Simulation summary

According to r2SCAN+DMFT at 600 K with J = 0.4 eV and a fixed double counting, paramagnetic, TiFeSb (space group F-43m) (j: 0.4, double counting: fixed, bands: r2scan, kelvin: 600) has a paramagnet's gap by DMFT of 0.0 eV, a paramagnet's largest lasting local moment along one axis by DMFT of 0.60 μB and a largest instantaneous local moment along one axis by DMFT of 1.63 μB.
At the r2SCAN+DMFT at 600 K with a fixed double counting, paramagnetic level, Mn2 Ti1 W1 (space group Fm-3m) (double counting: fixed, bands: r2scan, kelvin: 600) shows a paramagnet's gap by DMFT of 0.0 eV, a mass enhancement by DMFT of 1.13, an electronic heat capacity coefficient γ by DMFT, per formula unit of 2.9 mJ/(mol K²), a paramagnet's largest lasting local moment along one axis by DMFT of 0.04 μB and a largest instantaneous local moment along one axis by DMFT of 1.70 μB.
According to r2SCAN+DMFT at 600 K with a fixed double counting, paramagnetic, B4 Fe7 Mn1 (space group Amm2) (double counting: fixed, bands: r2scan, kelvin: 600) has a paramagnet's gap by DMFT of 0.0 eV and a largest instantaneous local moment along one axis by DMFT of 2.26 μB.
According to r2SCAN+DMFT at 600 K with a fixed double counting, paramagnetic, Fe3 Mn1 V4 (space group P4/mmm) has a paramagnet's gap by DMFT of 0.0 eV, a largest instantaneous local moment along one axis by DMFT of 2.62 μB and a paramagnet's largest lasting local moment along one axis by DMFT of 2.34 μB.
At the PBEsol+DMFT at 600 K with a fixed double counting, paramagnetic level, LiMnRh4Al6 (space group P-3m1) (double counting: fixed, bands: pbesol, kelvin: 600) shows a paramagnet's gap by DMFT of 0.0 eV, a paramagnet's largest lasting local moment along one axis by DMFT of 2.66 μB and a largest instantaneous local moment along one axis by DMFT of 2.99 μB.
At the r2SCAN+DMFT at 600 K with a fixed double counting, paramagnetic level, Co3Ni4Pt (space group P4/mmm) (double counting: fixed, bands: r2scan, kelvin: 600) shows a paramagnet's gap by DMFT of 0.0 eV, a paramagnet's largest lasting local moment along one axis by DMFT of 0.77 μB and a largest instantaneous local moment along one axis by DMFT of 1.58 μB.
According to r2SCAN+DMFT at 600 K with a fixed double counting, paramagnetic, La1 Mn2 Si2 (space group I4/mmm) (double counting: fixed, kelvin: 600) has a paramagnet's gap by DMFT of 0.0 eV, a paramagnet's largest lasting local moment along one axis by DMFT of 2.66 μB and a largest instantaneous local moment along one axis by DMFT of 3.08 μB.
According to r2SCAN+DMFT at 600 K with a fixed double counting, paramagnetic, Fe1 Ru1 Y5 (space group Cc) (double counting: fixed, bands: r2scan, kelvin: 600) has a paramagnet's gap by DMFT of 0.0 eV, a mass enhancement by DMFT of 1.10, an electronic heat capacity coefficient γ by DMFT, per formula unit of 15.9 mJ/(mol K²), a paramagnet's largest lasting local moment along one axis by DMFT of 0.40 μB and a largest instantaneous local moment along one axis by DMFT of 1.84 μB.